According to r2SCAN-D4//ωB97X-D3(BJ), the gas-phase reaction between CoCl2 and SiF2 yielding the insertion product Co(SiClF2)Cl (remark: the same calculation in ωB97M-V missed its lab check on transition metals' reaction enthalpies; a ground state's spin is unsure) has a reaction enthalpy at 298 K of -101.4 kJ/mol.
According to PBE0-D3(BJ)//ωB97X-D3(BJ), the oxidative addition reaction Pt(CH2CHCH2)2 + CH4 → PtH(CH2CHCH2)2(CH3) in the gas phase (remark: the same calculation in ωB97M-V missed its lab check on transition metals' reaction enthalpies; a species has a lower, rearranged form) has a reaction enthalpy at 298 K of 111.5 kJ/mol.
According to ωB97M-V//ωB97X-D3(BJ), the gas-phase protolysis TiHCpCl2 + H2 → TiH2CpCl + HCl (remark: this method missed its lab check on transition metals' reaction enthalpies) has a reaction enthalpy at 298 K of 173.7 kJ/mol, a Gibbs energy of reaction at 100 °C and 1 bar of 162.1 kJ/mol, a Gibbs energy of reaction at 200 °C and 1 bar of 159.1 kJ/mol, a Gibbs energy of reaction at 300 °C and 1 bar of 156.2 kJ/mol and a Gibbs energy of reaction at 400 °C and 1 bar of 153.5 kJ/mol.
According to CCSD(T)//ωB97X-D3(BJ), the gas-phase reaction between IrH(CO)4 and SiF2 yielding the insertion product Ir(SiHF2)(CO)4 (remark: the same calculation in ωB97M-V missed its lab check on transition metals' reaction enthalpies) has a reaction enthalpy at 298 K of -180.2 kJ/mol.
At the ωB97M-V//ωB97X-D3(BJ) level, the gas-phase protolysis Rh(EtCp)(chd) + PH3 → Rh(PH2)(chd) + EtCpH (EtCpH: 1-ethylcyclopentadiene, chd: 1,3-cyclohexadiene) (remark: this method missed its lab check on transition metals' reaction enthalpies) shows a reaction enthalpy at 298 K of 179.2 kJ/mol, a Gibbs energy of reaction at 100 °C and 1 bar of 158.8 kJ/mol, a Gibbs energy of reaction at 200 °C and 1 bar of 153.0 kJ/mol, a Gibbs energy of reaction at 300 °C and 1 bar of 147.2 kJ/mol and a Gibbs energy of reaction at 400 °C and 1 bar of 141.3 kJ/mol.
At the ωB97M-V//ωB97X-D3(BJ) level, the reaction of Sn(CH3O)3Cl with CH3OH to form Sn(CH3O)4 and HCl in the gas phase shows a reaction enthalpy at 298 K of 64.5 kJ/mol, a Gibbs energy of reaction at 100 °C and 1 bar of 70.3 kJ/mol, a Gibbs energy of reaction at 200 °C and 1 bar of 72.6 kJ/mol, a Gibbs energy of reaction at 300 °C and 1 bar of 74.9 kJ/mol and a Gibbs energy of reaction at 400 °C and 1 bar of 77.3 kJ/mol.
According to CCSD(T)//ωB97X-D3(BJ), the gas-phase ligand exchange SiF4 + SiCl4 → SiClF3 + SiCl3F (remark: not checked against measurements) has a reaction enthalpy at 298 K of 5.0 kJ/mol.
According to PW6B95-D3(BJ)//ωB97X-D3(BJ), the reaction of WCl4I with HI to form WCl3I2 and HCl in the gas phase (remark: the same calculation in ωB97M-V missed its lab check on transition metals' reaction enthalpies; strong spin-orbit coupling is left out) has a reaction enthalpy at 298 K of -1.8 kJ/mol.
At the CCSD(T)//ωB97X-D3(BJ) level, the gas-phase protolysis TaH2Br3 + H2 → TaH3Br2 + HBr (remark: the same calculation in ωB97M-V missed its lab check on transition metals' reaction enthalpies) shows a reaction enthalpy at 298 K of 141.2 kJ/mol.
According to ωB97M-V//ωB97X-D3(BJ), the reaction of SiH3N(CH3)2 with (CH3)2NNH2 to form SiH3NHN(CH3)2 and HN(CH3)2 in the gas phase has a reaction enthalpy at 298 K of -1.6 kJ/mol, a Gibbs energy of reaction at 100 °C and 1 bar of -0.6 kJ/mol, a Gibbs energy of reaction at 200 °C and 1 bar of -0.2 kJ/mol, a Gibbs energy of reaction at 300 °C and 1 bar of 0.3 kJ/mol and a Gibbs energy of reaction at 400 °C and 1 bar of 0.7 kJ/mol.
According to CCSD(T)//ωB97X-D3(BJ), the reaction of Ti(NH2)2Cl2 with NH3 to form Ti(NH2)3Cl and HCl in the gas phase (remark: the same calculation in ωB97M-V missed its lab check on transition metals' reaction enthalpies) has a reaction enthalpy at 298 K of 76.2 kJ/mol.
According to PW6B95-D3(BJ)//ωB97X-D3(BJ), the gas-phase reaction MoO2Br2 + Si(NH2)4 → MoO2(NH2)Br + SiBr(NH2)3 (second reactant: a molecular model of an amino group; surface modeled: silicon nitride) (remark: not checked against measurements; the pair has a much lower bound form, so the molecule may stay on the site instead) has a reaction enthalpy at 298 K of 8.9 kJ/mol.
At the PBE0-D3(BJ)//ωB97X-D3(BJ) level, the gas-phase ligand-exchange reaction RhCl(PF3)2 + SiH2I2 → RhI(PF3)2 + SiH2ClI (remark: not checked against measurements) shows a reaction enthalpy at 298 K of -45.8 kJ/mol.
At the PBE0-D3(BJ)//ωB97X-D3(BJ) level, the gas-phase abstraction Al(C2H5)3 + F → Al(C2H4)(C2H5)2 + HF shows a reaction enthalpy at 298 K of -204.9 kJ/mol.
At the ωB97M-V//ωB97X-D3(BJ) level, the gas-phase ligand-exchange reaction HfCl4 + SiF4 → HfCl3F + SiClF3 (remark: not checked against measurements) shows a reaction enthalpy at 298 K of 29.7 kJ/mol, a Gibbs energy of reaction at 100 °C and 1 bar of 19.9 kJ/mol, a Gibbs energy of reaction at 200 °C and 1 bar of 17.0 kJ/mol, a Gibbs energy of reaction at 300 °C and 1 bar of 14.0 kJ/mol and a Gibbs energy of reaction at 400 °C and 1 bar of 10.9 kJ/mol.
At the PW6B95-D3(BJ)//ωB97X-D3(BJ) level, gas-phase Al(N(CH3)2)3 + O -> Al(CH3NCH2)(N(CH3)2)2 + OH shows a reaction enthalpy at 298 K of -54.5 kJ/mol.